The recoil ejection of SiCl3 from the surface of HCl-modified H-Si(111) (originally one H on each top Si, 5.2 HCl/nm² added) (kick along the outward normal to the group SiCl3 as a whole, which has 1 Si-Si bond to the surface and whose Si lies 1.72 Å below the highest atom, 1.15 nm² cell at 0 K, one trajectory after a recoil of 6.102 eV, the departing fragment being the kicked atoms with any ligands that hung on them, less any that have broken away) was studied in r²SCAN molecular dynamics, where its sphere-integrated spin magnetization of the escaping fragment at 185.59 fs equals 0.00 μ_B.

The recoil ejection of HfF from the surface of HfO2(-111) (monoclinic), bare slab with 0.8 HF per nm² added (16.88 eV recoil along the outward surface normal applied to HfF as a unit, bridging ligands included, 6 Hf-O and 1 F-Hf surface bonds, Hf 1.71 Å beneath the topmost atom, 1.31 nm² supercell, T = 0 K, single MD trajectory, fragment taken as the kicked atoms with any ligands carried along, less any that detached) was studied in r²SCAN molecular dynamics (remark: may be off, as the trajectory didn't conserve energy well), where its sphere-integrated spin magnetization of the escaping fragment at 13.3 fs equals 0.00 μ_B, its sphere-integrated spin magnetization of the escaping fragment at 26.8 fs equals 0.00 μ_B, its sphere-integrated spin magnetization of the escaping fragment at 43.3 fs equals 0.00 μ_B, its sphere-integrated spin magnetization of the escaping fragment at 62.8 fs equals 0.00 μ_B, its sphere-integrated spin magnetization of the escaping fragment at 86.8 fs equals 0.00 μ_B and its sphere-integrated spin magnetization of the escaping fragment at 119.8 fs equals 0.00 μ_B.